Task: estimate the rev-vdW-DF2 result for cyclo[C(CH2CH3)(SiI)CHCHCHCH] adsorbed on Co/Si-terminated CoSi2(110).
Answer: shortest adsorbate-to-substrate Si–Co bond distance 2.15 angstrom, nearest-neighbor distance from adsorbate Si to surface Si 2.40 angstrom, shortest adsorbate-to-substrate I–Co bond distance 2.82 angstrom, shortest adsorbate-to-substrate C–Si bond distance 1.95 angstrom, max. C-C bond length (adsorbate) 1.57 angstrom and d_C–Si of the adsorbed species 1.93 angstrom

Q: What does B2GP-PLYP-D3(BJ)//ωB97X-D3(BJ) give for the gas-phase dissociative ionization e⁻ + InCl(NMe2)2 → InCl(NMe2) + NMe2⁺ (rearranged) + 2 e⁻ (remark: not checked against measurements)?
A: The Eth (thermochemical, 0 K) is 7.93 eV.

Q: What does transition-state theory with Eckart tunneling on PW6B95-D3(BJ)//ωB97X-D3(BJ) give for the gas-phase silylation Cu(P(CH3)3)(acac) + Si2H6 → Cu(P(CH3)3)(SiH3) + SiH3OC(CH3)(CHC(CH3)(O)) (acac: acetylacetonate) (remark: not checked against measurements)?
A: The log₁₀ of the second-order rate constant (cm³ molecule⁻¹ s⁻¹) in the infinite-pressure limit at 100 °C is -24.2, the log₁₀ of the second-order rate constant (cm³ molecule⁻¹ s⁻¹) in the infinite-pressure limit at 200 °C is -22.4, the log₁₀ of the second-order rate constant (cm³ molecule⁻¹ s⁻¹) in the infinite-pressure limit at 300 °C is -21.2 and the log₁₀ of the second-order rate constant (cm³ molecule⁻¹ s⁻¹) in the infinite-pressure limit at 400 °C is -20.4.

Q: What does BEEF-vdW on rescaled rev-vdW-DF2 geometries give for atomic hydrogen incorporated interstitially just below the (10-10)-oriented Ru surface (1.4 H atoms/nm², most stable site 2.15 to 4.3 Å deep)?
A: The absorption energy of H relative to ½ H2(g) (negative = exothermic) is 0.52 eV.

Task: estimate the r2SCAN result for the complex formed by interstitial Li and Hf at the Si position in alpha-quartz silicon dioxide (charge +1).
Answer: mean Bader charge per atom for 2 O atoms lying 1.4 Å from the defect center -1.47 e, mean Bader charge per atom for 2 Si atoms lying 2.8 Å from the defect center 3.22 e, mean Bader charge per atom for 2 O atoms lying 2.9 Å from the defect center -1.42 e, mean Bader charge per atom for 2 O atoms lying 3.2 Å from the defect center -1.63 e, mean Bader charge per atom for 2 O atoms lying 3.6 Å from the defect center -1.62 e and atoms-in-molecules (AIM) charge of one silicon atom 3.8 Å from the defect's center 3.22 e

Q: What does r2SCAN give for the complex formed by C at the Al position and C at the Al position in corundum (aluminum oxide) (charge -2, Ci symmetry, local vibrational mode: the 4th highest of 5, shared by the defect's C and C) (remark: its lab check passed, but had no case like this)?
A: The Δω_harm (¹²C→¹³C at both defect C atoms) is -23.0 1/cm.

Task: estimate the ωB97M-V/SMD//B3LYP-D4 result for the intermediate in the aqueous cleavage of the Si-H bond of SiH2(GeH3)-H (a cluster model of SiGe) by NH2O⁻ (3 further explicit waters, etchant at 1 mol/L, associative path; at this point: adduct).
Answer: WBI(Si–H_leaving) 0.89, IAO partial charge of the central Si 0.69 e, intrinsic atomic orbital (IAO) charge of the departing hydrogen -0.20 e and Wiberg bond order (WBO) of the new silicon–oxygen bond 0.42

Task: estimate the r2SCAN result for an O atom (bonded to 3 Ga; 1.52 Å from the defect) at an O vacancy (charge +2; the missing O was bonded to 1 In and 2 Ga; nearest metals Ga at 1.7 Å, Ga at 1.8 Å, In at 2.1 Å, Ga at 2.9 Å and Ga at 3.2 Å) in indium gallium oxide (amorphous, 1 In per 1 Ga) (remark: not checked against measurements; a learned potential made the glass; includes a lasting rearrangement of the glass; without the cell's charged background, about 0.2 eV higher per unit of positive charge; with the core hole its sign may differ).
Answer: initial-state ΔBE(O 1s) vs. the O mean in the defect-free film 0.61 eV and O 1s binding energy shift in the initial-state approximation, relative to the same atom without the defect 0.67 eV

Task: estimate the r²SCAN on HSE06 geometries result for Ge on La's site next to Ge on La's site in hexagonal La2O3 in P-3m1 (charge +1, spin 1/2, about C1 symmetry, nucleus: Ge with 4 O at 1.75 to 1.79 Å, part of the defect, 3.76 Å from the atom with the most spin) (remark: this charge is never the stable one; the isotropic part lacks core polarization).
Answer: isotropic ⁷³Ge hyperfine constant -0.55 MHz and b(⁷³Ge) (hyperfine tensor with A∥ = a + 2b) -0.16 MHz

Q: What does r2SCAN give for interstitial N at the coincidence interface of Si-terminated NiSi2(111) with N-terminated TiN(111) (one solute atom per 0.88 nm², matched at 7:12 surface cells, rotated by 10.9°, TiN strained by -2.8% and -2.8%) (remark: not checked against measurements; an idealized interface, with no sites tried inside the TiN)?
A: The lowest segregation energy relative to an interstitial site in bulk NiSi2 (negative = favored) is -1.91 eV.

Q: What does r²SCAN molecular dynamics give for one impact of a neutral 35 eV Ar atom on Br-terminated Si(100)-(2×1) (one Br per dimer atom) (incident along the normal, aimed at a point 0.1 Å from the highest atom, which is Br, on a line that passes 0.10 Å from Br 2.1 Å above the top and 0.70 Å from Si at the top, slab at 0 K, depths below the host's highest atom, negative above it) (remark: one trajectory, not a mean)?
A: The lattice kinetic energy of the slab at time 1 fs is 0.00 eV, the lattice kinetic energy of the slab at time 6 fs is 0.00 eV, the lattice kinetic energy of the slab at time 11 fs is 0.00 eV, the lattice kinetic energy of the slab at time 16.2 fs is 0.11 eV, the lattice kinetic energy of the slab at time 23.7 fs is 8.94 eV and the lattice kinetic energy of the slab at time 26.3 fs is 17.36 eV.

Q: What does HSE06 on r²SCAN+rVV10 geometries give for GaN in the flat-layer P6_3/mmc-type hexagonal structure (planarity imposed), with Li on 12.5% and Ti on 25% of cation sites (stress-free, one quasi-random Ga30Ti12Li6N48 cell) (remark: not checked against measurements)?
A: The VBO vs. wurtzite phase, anion-site alignment is 0.09 eV and the E_CBM − E_CBM(wurtzite), aligned at the anions is 0.06 eV.